{"formula": "C1 Ga2 Mn2 Sc2", "sg": "C2/m, monoclinic", "case": "(001)-plane biaxial strain: -1.6%", "xc": "r²SCAN", "maximum first-shell bond length around manganese [Å]": 1.818, "εzz (z normal to the (001) plane) [%]": 1.231}
{"formula": "Cu1 Mn1 O2", "sg": "P-1, triclinic", "case": "-1% [100] uniaxial strain", "xc": "HSE", "maximum first-shell bond length around manganese [Å]": 1.920, "average transverse strain [%]": 0.263}
{"formula": "TaMnIr2", "sg": "Pmmm", "xc": "GGA-PBEsol", "remark": "not the ground state", "maximum first-shell bond length around manganese [Å]": 2.746}
{"formula": "Cr1 Mn6 Ti5", "sg": "Immm, orthorhombic", "case": "at a pressure of 10 GPa", "xc": "r²SCAN", "maximum first-shell bond length around manganese [Å]": 3.008, "volume change [%]": -4.294}
{"formula": "MnAu5", "sg": "Pmmn", "case": "-2.4% biaxial strain in the (100) plane", "xc": "GGA-PBEsol", "maximum first-shell bond length around manganese [Å]": 2.874, "εzz (z normal to the (100) plane) [%]": 4.276}
{"formula": "Hf2 Ir1 Mn3 Ti2", "sg": "Pmmm, orthorhombic", "case": "(100)-plane biaxial strain: +1.6%", "xc": "GGA-PBEsol", "maximum first-shell bond length around manganese [Å]": 2.685, "εzz (z normal to the (100) plane) [%]": -1.136}
{"formula": "Mn2 Se1 Te1", "sg": "Pmmn, orthorhombic", "case": "(001)-plane biaxial strain: +1%", "xc": "r²SCAN", "remark": "not the ground state", "maximum first-shell bond length around manganese [Å]": 2.966, "εzz (z normal to the (001) plane) [%]": -0.701}
{"formula": "Cr1 Mn3 Ni2", "sg": "Amm2, orthorhombic", "case": "at a pressure of 8 GPa", "xc": "r²SCAN", "maximum first-shell bond length around manganese [Å]": 2.508, "volume change [%]": -2.680}
{"formula": "orthorhombic MnAl6", "case": "-0.75% [001] uniaxial strain", "xc": "r²SCAN", "maximum first-shell bond length around manganese [Å]": 2.618, "average transverse strain [%]": 0.190}
{"formula": "Mn1 Se3 Ta1", "sg": "P2_1/m, monoclinic", "case": "at a pressure of 4 GPa", "xc": "rVV10", "maximum first-shell bond length around manganese [Å]": 2.994, "volume change [%]": -7.612}
{"formula": "Fe2 Mn1", "sg": "Fmmm, orthorhombic", "case": "(001)-plane biaxial strain: -0.8%", "xc": "GGA-PBEsol", "maximum first-shell bond length around manganese [Å]": 2.415, "εzz (z normal to the (001) plane) [%]": 0.561}